Simulation summary

compound, space group, case, theory, remark, result
isolated C adatom on single-layer hexagonal BN, -, -, transition-state theory on HSE06//r2SCAN+rVV10 with r2SCAN+rVV10's prefactor, "the same calculation in r2SCAN+rVV10 missed its lab check on barriers; the adatom is metastable, as it's lower once it enters or rearranges the surface; assumes that the spin changes freely along the path", site-to-site jump frequency per path along the easiest direction at 25 °C 86 s⁻¹; site-to-site jump frequency per path along the easiest direction at 100 °C 12000 s⁻¹; site-to-site jump frequency per path along the easiest direction at 250 °C 3.3e+06 s⁻¹; site-to-site jump frequency per path along the easiest direction at 400 °C 7.3e+07 s⁻¹
wurtzite GaN, P63mc, "Be on Ga's site next to a vacancy of Ga, net spin 2 μB at charge 0 and 3 μB at charge -1", DD-r2SCAN, the same atoms are lower as another defect; may be a broken-symmetry spin state; the spin is unsure, trap level Et − Ev (0/-) 1.36 eV; trap depth Ec − Et (0/-) 2.33 eV
Mn substituting for Al at the coincidence interface of RuAl(110) with Ta-terminated WC-type TaN(0001), -, "one solute atom per 1.51 nm², matched at 6:10 surface cells, rotated by 24.7°, TaN strained by 1.6% and -0.5%", r²SCAN, "not checked against measurements; an idealized interface, with no sites tried inside the TaN; the host has moments that may be an artifact; the conductor would break within itself first", "E_seg^FS, substitutional solute from bulk RuAl to the RuAl fracture surface (negative = bound) -0.09 eV"
VN, P-6m2, "Cl migration by the interstitial mechanism, at rest Cl takes a site of N and pushes that atom out, in the fastest direction, along [001], under 1 bar of Cl2, as if the solution stayed dilute and no compound formed", r2SCAN + harmonic transition-state theory, "not checked against measurements; the lowest interstitial has a host atom off its site, which may take a high barrier to reach; in the undisturbed crystal it would dissolve less, bind to vacancies much more strongly and perhaps move faster; the small cell strains the interstitial, raising its energy; the small cell strains the saddle, raising its energy; one saddle of the network is mostly a move of host atoms, with an assumed prefactor; a lower path may have been missed", base-10 logarithm of the permeability in atoms per meter per second at 100 °C -168.6; base-10 logarithm of the permeability in atoms per meter per second at 400 °C -85.8; base-10 logarithm of the permeability in atoms per meter per second at 800 °C -47.2
zinc blende InP, #216, "nearest-neighbor Va_P–Mg_In pair, ground-state structure at each charge state q", DD-r2SCAN, -, lowest eigenvalue of the elastic dipole tensor in charge state 0 (positive for lattice expansion) -10.1 eV; intermediate eigenvalue of the elastic dipole tensor in charge state 0 (positive for lattice expansion) -4.0 eV; largest principal value of the elastic dipole tensor in charge state 0 (positive for lattice expansion) -2.7 eV
a-SiO₂ surface at a coverage of 4.1 OH/nm², -, "band of the bend of OH bonded to Si (the 2nd highest in wavenumber of 3 such; one mode per cell) at the reacting site after the step O-H* + O-MoOCl3* → (O)2MoOCl2* + HCl (earlier: MoOCl4 binds at O-H and loses Cl as HCl), 1.5 nm² supercell", GGA-PBEsol, "not checked against measurements; one small patch, and a learned potential made the glass; another conformer than in r2SCAN+rVV10; the product may have lower forms", IR intensity per cell from the dynamic dipole normal to the surface 17 km/mol
Si–Si bond oxidation by H₂O₂ in the presence of HF in water (Si(SiH₃)₃-SiH₃ cluster model of Si), -, "stepwise oxidation mechanism, with 3 additional explicit waters, etchant as a preformed complex at 1 M", ωB97M-V/SMD//B3LYP-D4, this method missed its lab check, "electronic energy ΔE of the prereaction complex referenced to the free reactants -18.3 kJ mol⁻¹; electronic energy change from the isolated reactants to the first TS (silicon–fluorine bond formation and 2 hydrogen transfers) 27.6 kJ mol⁻¹; electronic energy of the first intermediate relative to the separated reactants (with the bond whole) 18.0 kJ/mol; electronic energy of the second transition state (Si–Si bond breaking) with respect to the isolated reactants 27.6 kJ mol⁻¹; electronic energy of the second intermediate relative to the separated reactants (with the bond broken and nothing in its place) 12.9 kJ/mol; electronic energy of the third transition state relative to the separated reactants (Si-O forms, O-O breaks and H transfer) 68.8 kJ/mol"
adsorbate-free Ta(110), -, "surface Ta atom (bonded to 9 Ta, and to N of the adsorbate; 0.1 Å above the adsorbate-free surface's top heavy atom; one of 2 alike) beside adsorbed atomic N, adsorption density 0.81 nm⁻²", r2SCAN+rVV10, -, shortest Ta-Ta bond distance 2.73 Å; largest bond length d(Ta–Ta) 3.29 Å; bond length between surface Ta and adsorbate N 2.02 Å
gaseous SiMe3(OEt), -, name: ethoxytrimethylsilane, binary-encounter-Bethe (BEB) theory on Hartree-Fock orbitals with an ωB97M-V threshold, this method missed its lab check, total electron-impact ionization cross section at the peak 18.4 Å²
amorphous In-Zn oxide (In:Zn = 1:2), -, "Zn atom (bonded to 4 O; 3.88 Å from the defect) at an O vacancy (charge +2; the missing O was bonded to 2 In and 2 Zn; nearest metals In at 2.4 Å, Zn at 2.5 Å, Zn at 2.7 Å, In at 2.8 Å and Zn at 2.9 Å)", HSE06 on r2SCAN geometries, such values missed their lab check; a learned potential made the glass; includes a lasting rearrangement of the glass, C_Q(⁶⁷Zn) 27.1 MHz
reaction Ru(Me-amd)2(CO)2* → Ru(Me-amd)(CO)2* + Me-amd* on Al-terminated RuAl(100) precovered with 4.3 C2H5 per nm², -, "1.61 nm² cell, Me-amd: N,N'-dimethylacetamidinate", rev-vdW-DF2, "this method missed its lab check on clean surfaces' barriers; the barrier may be too high, as the path starts above the reactants' lowest state; only an estimate, as no saddle converged; it binds differently on the clean surface; the clean surface's value is doubtful", "change in transition-state energy from the clean surface, with both energies relative to the gas 2.05 eV"
β-Si₃N₄(0001) functionalized with 6.0 NH₂ and 6.0 NH per square nanometer, -, "reaction N-TaCl4* + N2H4 → N-TaCl3(NHNH2)* + HCl (co-reactant's ligand exchange; following N-H* + TaCl5 → N-TaCl4* + HCl; the grafted Ta is bonded to one N of the surface; one surface proton has also moved), 1.50 nm² surface cell", rev-vdW-DF2//r2SCAN+rVV10, "r2SCAN+rVV10 missed its lab check on barriers; a higher saddle may lie on the way; other bonds change too; the path ends above the lowest product, and the step's own rise may be far lower", "overall barrier for reaction and desorption, taken as the largest uphill energy difference from any earlier to any later state 1.98 eV"